First-principles data

r²SCAN run on hcp Ru (10-13)[1-210] symmetrical tilt grain boundary containing H, interstitial, 4.5 solute atoms/nm² finished: nearest-neighbor H-Ru distance (shortest) = 1.92 angstrom, Bader partial charge on the H solute = -0.20 e, normal expansion relative to the clean grain boundary = 0.05 angstrom
r²SCAN run on RuTi [Pm-3m, No. 221], H diffusing interstitially, at the highest-energy saddle point for 3D diffusion, H coordinated by 1 Ru and 2 Ti finished: shortest H-Ru interatomic distance = 1.68 angstrom, shortest H-Ti interatomic distance = 1.78 angstrom, shortest distance from H to any Ti site of the undistorted host lattice = 1.62 angstrom, site-to-site distance d for the H jump = 1.59 angstrom
r²SCAN run on ruthenium monosilicide [Pm-3m, No. 221], one H atom captured by the Si monovacancy, 2 Ru and 2 Si around the hydrogen atom finished: shortest H-Ru interatomic distance = 1.76 angstrom, shortest H-Si interatomic distance = 2.28 angstrom, distance from H to the nearest ideal Si lattice site (vacant) = 1.08 angstrom
r²SCAN run on RuAl (CsCl structure) Σ3 (111)[1-10] STGB containing interstitial H, with 3.24 solute atoms per square nanometre finished: nearest-neighbor H-Ru distance (shortest) = 1.68 angstrom, nearest-neighbor H-Al distance (shortest) = 1.91 angstrom, Bader partial charge on the H solute = -0.51 e, normal expansion relative to the clean grain boundary = 0.07 angstrom